First-principles data

| compound | symmetry | case | theory | remark | result | measured |
|---|---|---|---|---|---|---|
| MgNiCo3O8 | R-3m | at 600 K | r²SCAN+U | - | heat-carrier mean free path (median) 22 nm; median vg (heat carriers) 4.1 km s⁻¹; median relaxation time τ of the heat carriers 5.0 ps | - |
| NiV2O6 | C2/c | at 300 K | r²SCAN+U | - | phononic part of the thermal conductivity 3.3 W/m·K; phonon thermal conductivity of the isotopically pure crystal 3.3 W/m·K; phonon thermal conductivity κph in grains of size 100 nm 2.8 W/m·K; thermal diffusivity α (lattice only) 1.4 mm²/s; isochoric heat capacity per unit volume 2.30 MJ/(m³ K); heat-capacity-weighted anharmonic phonon linewidth as a percentage of frequency 2.9 | - |
| r-boron nitride | - | - | r²SCAN and r²SCAN+rVV10 | - | static εr 5.2 | BN (phase not stated): static permittivity = 4.2 (ceramic, at 60 Hz) |
| Sr3MgV2O9 | P-3m1 | - | r2SCAN meta-GGA | has imaginary modes | phonon ω_min (imaginary modes negative) -264 cm-1; ω_max 847 cm-1 | - |
| MnFeOTe | P2_1/m | - | r2SCAN meta-GGA | - | manganese phonon band centre 169 cm-1; iron phonon band centre 194 cm-1; oxygen phonon band centre 392 cm-1; tellurium phonon band centre 101 cm-1 | - |
| AgIn5Te4Se4 | P-42m | - | r²SCAN+rVV10 and r²SCAN | signs depend on the cell's orientation | piezoelectric strain coefficient d14 9.5 pC/N; piezoelectric strain coefficient d36 7.3 pC/N | - |
| ordered Mg0.5Cd0.5Te | Pm | at 300 K | r²SCAN+rVV10 | - | median speed of heat-carrying phonons along the lowest-κ direction 0.81 km s⁻¹; κ-weighted median phonon lifetime for transport along the least conductive direction 55 ps | - |
| Sr2ZnN2 | I4/mmm | electrons | r²SCAN + SOC | The undoped crystal's own electrons and holes change the coefficient by 10 μV/K or more up to 10¹⁸ per cm³ at 900 K, and the second set's often at heavier doping and lower temperature too. Those values hang on the gap, and on giving electrons and holes the same relaxation time. r2SCAN usually makes a gap too narrow. HSE06 gives these bands a gap of 1.64 eV | thermopower S with 1e+18 carriers/cm³ at 300 K -409 μV K⁻¹; thermopower S with 1e+19 carriers/cm³ at 300 K -228 μV K⁻¹; thermopower S with 1e+20 carriers/cm³ at 300 K -130 μV K⁻¹; thermopower S with 1e+21 carriers/cm³ at 300 K -85 μV K⁻¹ | - |
| SeF | P1 | - | r²SCAN+rVV10 and r²SCAN | - | maximum longitudinal piezoelectric coefficient e33* 0.57 C/m2; magnitude of the hydrostatic piezoelectric strain constant 33.5 pC/N; piezoelectric voltage constant g33 maximized over crystal orientation 825 mV m/N; highest electromechanical coupling constant K² (thickness mode) 30.1 %; peak electromechanical coupling k² of the shear thickness mode 17.5 % | - |
| K2PtTe2 | Immm | hole transport | r²SCAN + SOC | The undoped crystal's own electrons and holes change the coefficient by 10 μV/K or more up to 10¹⁹ per cm³ at 900 K, and the second set's often at heavier doping and lower temperature too. Those values, of which some even have their sign reversed, hang on the gap, and on giving electrons and holes the same relaxation time. r2SCAN usually makes a gap too narrow. HSE06 gives these bands a gap of 1.39 eV | thermopower S with 1e+18 carriers/cm³ at 600 K 775 μV K⁻¹; thermopower S with 1e+19 carriers/cm³ at 600 K 581 μV K⁻¹; thermopower S with 1e+20 carriers/cm³ at 600 K 384 μV K⁻¹; thermopower S with 1e+21 carriers/cm³ at 600 K 194 μV K⁻¹ | - |
| BaW2O6 | C2/m | - | r²SCAN+U | without LO-TO splitting | top zone-centre optical mode 762 cm-1 | - |
| Nb2NiRuSn2 | I-42d | - | r2SCAN meta-GGA | - | ε_inf 24.4; ionic dielectric constant 10.9; optical index n 4.94; optical anisotropy Δn 0.005; sub-bandgap reflectance 0.440; electronic polarizability αe 23.8 Å³ per formula unit | - |